AlB₅N₄P₂ (P3m1, No. 156) was studied in DFT (LDA) (remark: doubtful: it includes the strain energy of another functional's geometry), where its formation enthalpy equals -0.3 eV atom⁻¹.
VMoGe₄ (Pmc2₁, No. 26) was studied in DFT (PBEsol), where its formation enthalpy equals -0.2 eV atom⁻¹.
Within DFT (PBE), MoCoAl₂ (P4/mmm, No. 123) is found to have a formation enthalpy of -0.3 eV atom⁻¹.
Within DFT (LDA), Sn2Si4C3Ge3 (P3m1) (remark: doubtful: it includes the strain energy of another functional's geometry) is found to have a formation enthalpy of 0.2 eV atom⁻¹.